DFT results

When scandium trialuminide (111) covered by ruthenium(0001), lattice match 2 is calculated with r2SCAN+rVV10, the separation work is 4.34 J/m2, the shortest distance across the interface is 2.43 Å and the contact potential difference is 0.654 eV. We ran r2SCAN+rVV10 on Ag₂BaSnS₄(010) covered by Ba₂NF(0001) and found that its separation work is 0.882 J/m2, its shortest distance across the interface is 2.58 Å and its interface dipole is -1.20 eV.